First-principles data

When Ba2Cu2RhF12 [P-1] is calculated with r2SCAN+U, the distance between the nearest copper and fluorine atoms is 1.86 Å, the distance between the nearest rhodium and fluorine atoms is 1.90 Å and the distance between the nearest barium and fluorine atoms is 2.70 Å.
When Zr2PdPt [Amm2] is calculated with DFT-r2SCAN, the imaginary part of the dielectric constant due to interband transitions at 0.5 eV is 61, the imaginary part of the dielectric constant due to interband transitions at 0.75 eV is 54, the imaginary part of the dielectric constant due to interband transitions at 1 eV is 41, the imaginary part of the dielectric constant due to interband transitions at 1.25 eV is 34, the imaginary part of the dielectric constant due to interband transitions at 1.5 eV is 28 and the imaginary part of the dielectric constant due to interband transitions at 2 eV is 18.
When Mg2ZnP2 [P3m1] is calculated with DFT-r2SCAN, the dE_g/dP is 1.2 meV/GPa, the computed ∂E_g/∂(ln V) is -0.08 eV, the computed volume deformation potential of the minimum direct band gap is -2.44 eV and the K is 69.9 GPa.
We ran r2SCAN+rVV10 on TlCaPuBr6 [P-31c] and found that its distance between the nearest calcium and bromine atoms is 2.88 Å, its distance between the nearest plutonium and bromine atoms is 2.88 Å and its distance between the nearest thallium and bromine atoms is 3.27 Å.
We ran DFT-HSE06 on Mn3Al2Si3O12 [Ia-3d] and found that its max. abs. magnetic moment per Mn atom (within atomic spheres) is 4.36 μB.
We ran DFT-HSE06 on Rb2TiI4Br2 [C2/m] and found that its computed direct gap E_g^dir is 1.94 eV, its computed E_gap with SO coupling is 1.74 eV and its computed SOC-corrected minimum direct gap is 1.76 eV.
When BaGa4Sb2O12 [I4/m] is calculated with DFT-r2SCAN, the per-atom electron population of the occupied Ba(5p) states is 5.9, the occupied Ba 5p band centre relative to the VBM is -10.60 eV, the per-atom electron population of the occupied Ga(4s) states is 0.5, the occupied Ga 4s band centre relative to the VBM is -5.55 eV, the per-atom electron population of the occupied Ga(4p) states is 0.7 and the occupied Ga 4p band centre relative to the VBM is -3.43 eV.
We ran r2SCAN+rVV10 shifted to the HSE06 gap on Na3TeCl7 [Cm] and found that its refractive index (589 nm, 25° from c) is 1.94, its principal refractive index at 589 nm (14° from a) is 1.96 and its n (E ∥ b, λ = 589 nm) is 2.01.
When Sc4SnC2Sb [P-6m2] is calculated with DFT-r2SCAN, the per-atom electron population of the occupied Sc(3d) states is 1.8, the per-atom electron population of the occupied Sn(5s) states is 1.5, the tin 5s band centre (filled states only, Fermi level at zero) is -7.08 eV, the per-atom electron population of the occupied Sn(5p) states is 2.9, the tin 5p band centre (filled states only, Fermi level at zero) is -2.33 eV and the per-atom electron population of the occupied C(2p) states is 3.5.
When yttrium oxide nitrate (YO(NO3)) [Aem2] is calculated with r2SCAN+rVV10, the per-atom electron population of the occupied Y(4d) states is 1.2, the occupied Y 4d band centre relative to the VBM is -2.52 eV, the per-atom electron population of the occupied N(2p) states is 1.8, the occupied N 2p band centre relative to the VBM is -8.11 eV, the per-atom electron population of the occupied O(2p) states is 4.6 and the occupied O 2p band centre relative to the VBM is -2.79 eV.
When Y5CTe5 [C2/m] is calculated with r2SCAN+rVV10, the reflectivity at 450 nm is 33 %, the reflectivity at 550 nm is 31 %, the reflectivity at 633 nm is 32 % and the reflectivity at 650 nm is 32 %.
When RbNaMg2Br6 [C2/c] is calculated with r2SCAN+rVV10, the average volume per atom is 34.3 Å^3/atom.
We ran DFT-r2SCAN on Co2ZnC [R-3m] and found that its plasma energy is 2.82 eV, its root-mean-square Fermi velocity is 2.95 ×10⁵ m/s, its bulk resistivity × electron mean free path is 19.0 ×10⁻¹⁶ Ω m², its lowest free-carrier plasma energy is 2.08 eV, its maximum plasma energy ħω_p is 3.12 eV and its resistivity–mean free path product along the best axis is 15.2 ×10⁻¹⁶ Ω m².
When MnPd4In [C2/m] is calculated with DFT-r2SCAN, the formation energy per atom is -0.47 eV/atom.
When SeF [P1] is calculated with r2SCAN+rVV10, the ⟨q_Bader⟩(Se) is 0.63 e and the ⟨q_Bader⟩(F) is -0.63 e.
We ran DFT-r2SCAN on antiperovskite Ni3ZnC and found that its imaginary part of the dielectric constant due to interband transitions at 0.5 eV is 66, its imaginary part of the dielectric constant due to interband transitions at 0.75 eV is 50, its imaginary part of the dielectric constant due to interband transitions at 1 eV is 36, its imaginary part of the dielectric constant due to interband transitions at 1.25 eV is 15, its imaginary part of the dielectric constant due to interband transitions at 1.5 eV is 11 and its imaginary part of the dielectric constant due to interband transitions at 2 eV is 16.